DFT results

r2SCAN+rVV10 gives Tl2KBr4 (No. 10) a shortest Tl–Br bond length of 2.98 Å and a shortest K–Br bond length of 3.23 Å.
r2SCAN gives Fe15Pd (Pm-3m) a shortest Fe–Fe bond length of 2.45 Å and a shortest Fe–Pd bond length of 2.54 Å.
r2SCAN gives SrCo2P2N (I4/mmm) a shortest P–N bond length of 1.71 Å, a shortest Co–P bond length of 2.19 Å and a shortest Sr–N bond length of 2.66 Å.
r2SCAN gives Ru2MgBaGe2 (No. 99) a shortest Ru–Ge bond length of 2.41 Å, a shortest Mg–Ru bond length of 2.78 Å and a shortest Ba–Ge bond length of 3.34 Å.
r2SCAN+rVV10 gives (NH4)2CdNi(SCN)6 (No. 14) a shortest N–H bond length of 1.03 Å, a shortest C–N bond length of 1.17 Å, a shortest C–S bond length of 1.64 Å, a shortest Ni–N bond length of 2.03 Å and a shortest Cd–S bond length of 2.70 Å.
r2SCAN+rVV10 gives C6H3KN2O4 (No. 9) a shortest C–H bond length of 1.08 Å, a shortest O–H bond length of 1.17 Å, a shortest C–O bond length of 1.23 Å, a shortest C–N bond length of 1.33 Å and a shortest K–O bond length of 2.67 Å.
r2SCAN predicts that Au8Ir (No. 139) has a shortest Au–Au bond length of 2.85 Å and a shortest Ir–Au bond length of 2.87 Å.
r2SCAN gives Sn4PtIr3Sr2 (No. 115) a shortest Ir–Sn bond length of 2.63 Å, a shortest Pt–Sn bond length of 2.67 Å and a shortest Sr–Sn bond length of 3.46 Å.
r2SCAN+rVV10 gives NbCs2Br2Cl4 (No. 139) a shortest Nb–Cl bond length of 2.42 Å, a shortest Nb–Br bond length of 2.60 Å and a shortest Cs–Cl bond length of 3.68 Å.
r2SCAN predicts that Sc4CoBi (C2/c) has a shortest Sc–Co bond length of 2.60 Å and a shortest Sc–Bi bond length of 3.07 Å.
r2SCAN gives ScMg5S6 (No. 12) a shortest Mg–S bond length of 2.58 Å and a shortest Sc–S bond length of 2.65 Å.
r2SCAN gives MnFe2Zn (P4/mmm) a shortest Fe–Fe bond length of 2.55 Å, a shortest Mn–Mn bond length of 2.55 Å and a shortest Zn–Zn bond length of 2.55 Å.
r2SCAN predicts that Zn2Ti2C (No. 166) has a shortest Ti–C bond length of 2.09 Å and a shortest Zn–Zn bond length of 2.71 Å.
r2SCAN+U predicts that Li2Ag3PuO6 (C2/m) has a shortest Pu–O bond length of 2.01 Å, a shortest Ag–O bond length of 2.06 Å and a shortest Li–O bond length of 2.10 Å.
r2SCAN gives Ga8Pd3La3 (No. 71) a shortest Pd–Ga bond length of 2.58 Å, a shortest Ga–Ga bond length of 2.64 Å and a shortest La–Ga bond length of 3.17 Å.
r2SCAN+rVV10 gives K3Sc2UTe6 (C2/m) a shortest Sc–Te bond length of 2.97 Å, a shortest U–Te bond length of 3.14 Å and a shortest K–Te bond length of 3.39 Å.
r2SCAN+rVV10 gives Fe2BaSe3 (No. 26) a shortest Fe–Se bond length of 2.39 Å and a shortest Ba–Se bond length of 3.32 Å.
r2SCAN+rVV10 predicts that OsTlHCl6 (No. 8) has a shortest H–Cl bond length of 1.44 Å, a shortest Os–Cl bond length of 2.32 Å and a shortest Tl–Cl bond length of 3.20 Å.
r2SCAN predicts that TiVCP (P-6m2) has a shortest V–C bond length of 2.10 Å, a shortest Ti–C bond length of 2.14 Å, a shortest V–P bond length of 2.41 Å and a shortest Ti–P bond length of 2.49 Å.
r2SCAN predicts that SrMg2Ag2In (P-3m1) has a shortest Mg–Ag bond length of 2.80 Å, a shortest Mg–In bond length of 3.05 Å and a shortest Sr–Ag bond length of 3.43 Å.
r2SCAN gives GaRhV2 (No. 59) a shortest V–V bond length of 2.50 Å and a shortest Rh–Ga bond length of 2.56 Å.
r2SCAN gives ReCe2N3 (No. 71) a shortest Re–N bond length of 1.92 Å and a shortest Ce–N bond length of 2.33 Å.
r2SCAN predicts that Zn5AuAg (No. 74) has a shortest Zn–Zn bond length of 2.60 Å, a shortest Ag–Zn bond length of 2.61 Å and a shortest Au–Zn bond length of 2.63 Å.
r2SCAN gives Mg2Au3In (P4/mmm) a shortest Mg–Au bond length of 2.81 Å and a shortest Au–In bond length of 3.00 Å.